Simulation summary

Within a mean-field microkinetic model on rev-vdW-DF2 (worse than guessing on published processes), Ir(Me-amd)(CO)$_{2}$-based thermal ALD of iridium on iridium (111) with O$_{3}$ as the second reactant (doses: 10 Pa for 2 s then 100 Pa for 10 s, with 5 s purges, Me-amd: N,N'-dimethylacetamidinate) (remark: this model missed its lab check; the model has no sink for the precursor's carbon, so any that stays limits growth; saturation is unsure, as dense layers rebuild the surface; rests on which adsorbates are assumed to crowd each other; the precursor may go on decomposing, so the real window may end far lower; the film may be impure; by-products leave only because the model's crowding weakens their binding) is found to have an onset temperature of the ALD window in a scan from 50 to 400 °C of 200 °C. Within a mean-field microkinetic model on rev-vdW-DF2 (worse than guessing on published processes), thermal ALD of Ru on Ru(10-15) from Ru(C6H6)(chd), then O3, then H2 (doses: 10 Pa for 2 s then 100 Pa for 10 s then 100 Pa for 10 s, with 5 s purges, chd: 1,3-cyclohexadiene) (remark: this model missed its lab check; every site acts as a step edge in the model; the precursor already loosens a ligand as it lands; the model has no sink for the precursor's carbon, so any that stays limits growth; rests on which adsorbates are assumed to crowd each other; the precursor may go on decomposing, so the real window may end far lower; the film may be impure; near this end, the cycles swing, perhaps falsely, and their mean is taken) is found to have an onset temperature of the ALD window in a scan from 50 to 400 °C of 250 °C.